We ran PET-MAD-S 1.6+D3(BJ) (machine-learned potential) on BiF₆LiRb₂ (Fm-3m) and found that its formation energy is -2.92 eV atom⁻¹.
We ran PBEsol on LuCo (R-3m) and found that its formation energy is 0.20 eV atom⁻¹.
We ran r2SCAN on CuGaSe₄Si (Aem2) and found that its formation energy is -0.50 eV atom⁻¹.
When C₂Co₄FeRuSc₂ (I4/mmm) is calculated with PBEsol, the formation energy is -0.34 eV atom⁻¹.
We ran PBEsol on Co₃Pt (P-6m2) and found that its formation energy is 0.04 eV atom⁻¹.
We ran SevenNet-0 (machine-learned potential) on Pt₃Ru₅ (C2/m) and found that its formation energy is 0.03 eV atom⁻¹.
When Cd₂CuGaS₄ (I-42m) is calculated with PET-MAD-S 1.6+D3(BJ) (machine-learned potential), the formation energy is -0.79 eV atom⁻¹.
We ran HSE06 on BaCdBiH (P4/nmm) (remark: doubtful: it includes the strain energy of another functional's geometry) and found that its formation energy is -0.60 eV atom⁻¹.
When LaPdPtScZn₄ (Amm2) is calculated with PBEsol, the formation energy is -0.58 eV atom⁻¹.
When YGaO3 (Pm-3m) is calculated with vdW-DF-C09, the formation energy is -2.82 eV atom⁻¹.
When As₄Cd₅Cs₂P₂Zn₃ (Fmm2) is calculated with TM (remark: doubtful: it includes the strain energy of another functional's geometry), the formation energy is -0.21 eV atom⁻¹.
We ran LDA on C₁₂H₄F₄Cl₂O₂ (P-1) (remark: doubtful: it includes the strain energy of another functional's geometry) and found that its formation energy is -0.45 eV atom⁻¹.
When Ni6CuAgGa4 (I4/mmm) is calculated with BEEF-vdW, the formation energy is -0.22 eV atom⁻¹.
When Pb₃Se₅Sn₂ (I4/mmm) is calculated with vdW-DF2, the formation energy is -0.58 eV atom⁻¹.
When CoNiSi (P63/mmc) is calculated with revTPSS (remark: doubtful: it includes the strain energy of another functional's geometry), the formation energy is -0.53 eV atom⁻¹.
When AgI₄Ni (C2) is calculated with LDA (remark: doubtful: it includes the strain energy of another functional's geometry), the formation energy is -0.40 eV atom⁻¹.
When MgHg2Zn3Te6 (P3m1) is calculated with PBEsol, the formation energy is -0.35 eV atom⁻¹.
We ran PBEsol on NbPt₁₀Ti (C2/m) and found that its formation energy is -0.57 eV atom⁻¹.
When NaRuFeP2 (I-4m2) is calculated with SCAN, the formation energy is -0.52 eV atom⁻¹.
We ran PET-OMat-S (machine-learned potential) on MgNi₂ (Pnma) and found that its formation energy is -0.08 eV atom⁻¹. Measurements on MgNi2 (P63/mmc) find a formation enthalpy of -55.2 kJ/mol.
We ran RPA@r²SCAN on AgScSe₂ (P3m1) (remark: doubtful: it includes the strain energy of another functional's geometry) and found that its formation energy is -1.23 eV atom⁻¹.
When Ba₄H₁₀Sn (I4/m) is calculated with HSE06, the formation energy is -0.29 eV atom⁻¹.
We ran rVV10 on InSbS2 (R3m) and found that its formation energy is -0.40 eV atom⁻¹.
We ran r2SCAN on B₂CoTa₂ (Immm) and found that its formation energy is -0.68 eV atom⁻¹.